First-principles data

* amorphous In-Ga-Zn oxide (In:Ga:Zn = 1:1:2), Zn atom (bonded to 4 O at 1.91 to 2.04 Å), defect-free, quenched sample 6: r2SCAN with semicore states (remark: such values missed their lab check; a learned potential made the glass) quadrupole coupling C_Q of ⁶⁷Zn -19.3 MHz
* gas-phase silyl group transfer between NbI5 and SiH4 producing Nb(SiH3)I4 and HI: ωB97X-D3(BJ) Nb-I distance (reacting bond in the first reactant) 2.60 Å, Nb-I Mayer bond order (reacting bond in the first reactant) 1.27, Hirshfeld charge on the Nb in the first reactant 0.46 e, H-Si distance (reacting bond in the second reactant) 1.48 Å, H-Si Mayer bond order (reacting bond in the second reactant) 0.96
* gas-phase dissociative electron attachment e⁻ + Si(iPr)Cl3 → SiCl3⁻ + iPr: CCSD(T)//ωB97X-D3(BJ) (remark: not checked against measurements) thermochemical threshold energy at 0 K 0.89 eV
* β-phase Si3N4 (10-10) surface functionalized with NH2 at 4.5 groups/nm² and NH at 4.5 groups/nm², etch step (*N)3Si(NH2) + HF(g) → (*N)2SiF(NH2) + *NH (HF breaking the Si-N back bond, with a neighbouring group of the surface as the proton's relay), 1.32 nm² cell: HSE06-D3(BJ)//r2SCAN+rVV10 (remark: not checked against measurements) adsorption energy before reaction (negative if bound) -0.85 eV, reaction energy (from the separated reactants to the product) -0.28 eV, reaction energy (from the separated reactants to the product, at the best site found) -0.63 eV
* gas-phase WF6 + AlCl3 ligand-exchange product complex before dissociation into WClF5 and AlCl2F, singlet: ωB97X-D3(BJ) Al-F distance (bond that the reaction forms) 1.77 Å, Al-F Mayer bond order (bond that the reaction forms) 0.68
* SiClF2* → SiClF* + F* on the Si-terminated C54-TiSi2(111) surface: rev-vdW-DF2 F-Si distance in the transition state (breaking bond) 2.22 Å, magnitude of the transition state's imaginary frequency (rigid slab) 118 cm-1, net Bader charge on the adsorbate in the transition state -0.90 e, zero-point correction to the forward barrier -0.03 eV
* otherwise H-covered Si(111), band of the Si-H stretch of SiH bonded to three Si (one mode per cell) at the reacting site after the step GeH4(g) → GeH3* + H* (at two neighbouring top atoms (bare Si and bare Si)), 1.2 nm² cell: DFT (PBEsol) (remark: the product may have lower forms) harmonic wavenumber 2087 cm-1
* second intermediate in the aqueous cleavage of the Hf-O bond of Hf(OH)3-OSi(OH)3 (a cluster model of a silicate of Hf) by F⁻, 3 further explicit waters, etchant at 1 mol/L, a path on which the metal first binds the new group; at this point: with the bond whole and a new group other than water on the metal: ωB97M-V/SMD//B3LYP-D4 Hf-O Wiberg bond order (bond to the leaving group) 0.25, intrinsic atomic orbital charge on the central Hf 1.74 e, intrinsic atomic orbital charge on the leaving O -0.87 e, Hf-F Wiberg bond order (new bond) 0.62